Computed values

PtZn7 (Fm-3m), Pd substituting for Pt, 12.5% Pd; r2SCAN+SOC (remark: doubtful); density of states within about 0.4 eV of the Fermi energy: 0.229 states/eV per atom
Y8O3N3 (C222, orthorhombic); optB88-vdW (remark: doubtful: it includes the strain energy of another functional's geometry); enthalpy of mixing ΔH_mix from the I4/mmm end members Y4N3 and Y4O3: -22.06 meV per atom
(010) MoTa2HfC4 surface (C2/m, monoclinic), 4.7 Å thin film; HSE12+SOC; computed band gap: 0.0 eV
(110) LiCsSeO4 surface (F-43m, cubic), 5.8 Å thin film; HSE06; computed minimum vertical band gap: 5.927 eV
IrCo2Al4 (R-3m), (0001) surface, 19.4 Å film; r²SCAN; ⟨dNN⟩: 2.434 Å; slab thickness between the outermost nuclei: 17.91 Å; minimum interatomic distance: 2.377 Å
MoWS3Se (Imm2, orthorhombic), vanadium substituting for Mo (site 1 of 2), 1 out of 4; r2SCAN+D3(BJ); unit cell dimension a: 3.209 Å; cell parameter along the b axis: 24.76 Å; c lattice constant: 5.551 Å; average nearest-neighbor distance at the 6-coordinate dopant site: 2.354 Å; volume change per atom: -1.210 %
(001) SnAu8 surface (I4/mmm, tetragonal), 8.2 Å thin film; GGA-PBEsol; surface energy σ: 1.0 J m-2
BiInMg2 (Pmmn, orthorhombic), Hg_In defect, 1 out of 8; N12 (remark: doubtful: it includes the strain energy of another functional's geometry); substitutional energy: -0.3 eV